DFT results

crystal & space group & method & remark & Cs2ThBr5I–Cs2ThCl5I mixing energy (I4mm endmembers as reference) [meV atom⁻¹] \\
\hline
Cs2ThBrCl4I & I4mm, no. 107 & DFT-r2SCAN & doubtful: the cell and its end members may not have kept one structure & -1.400 \\
Cs2ThBr3Cl2I & Fmm2, no. 42 & HISS & doubtful: it includes the strain energy of another functional's geometry & -0.557 \\
Cs2ThBr2Cl3I & Fmm2, no. 42 & optB88-vdW & doubtful: it includes the strain energy of another functional's geometry & 2.147 \\